Simulation summary

TiTa2Mn in P4/mmm, No. 123; HSE06 hybrid DFT; incompressibility 195 GPa
TiMoCu in P4/nmm, No. 129; PET-MAD-S 1.6 (machine-learned potential); incompressibility 152 GPa
Pd3Pt3Ag2 in C2/m; DFT (PBEsol); incompressibility 211 GPa
La3ZnCd in Cmcm, No. 63; HSE06 hybrid DFT; incompressibility 36 GPa
NaLiAgSb in F-43m, No. 216; PET-MAD-S 1.6 (machine-learned potential); incompressibility 40 GPa
NaRbTe in F-43m, No. 216; DFT (PBEsol); incompressibility 15 GPa
molybdenum monoarsenide in P-6m2, No. 187; PET-OMAD-S (machine-learned potential); incompressibility 186 GPa
CuAl4Si in I41/amd, No. 141; SevenNet-0 (machine-learned potential); incompressibility 90 GPa
Mn3Co5RuBi3 in Imm2, No. 44; MACE-MPA-0 (machine-learned potential); incompressibility 152 GPa
Sc3Ag2Zn in P4/mmm, No. 123; HSE06 hybrid DFT; incompressibility 82 GPa
NbMo3S4Se2Te2 in P3m1, No. 156; rVV10; incompressibility 50 GPa
Mg3Sc2Ru in P4/mmm, No. 123; DFT (PBEsol); incompressibility 58 GPa